{"compound": "zinc blende mercuric oxide", "method": "HSE06", "remark": "doubtful: it includes the strain energy of another functional's geometry", "energy relative to the rocksalt structure [meV/atom]": -49.14}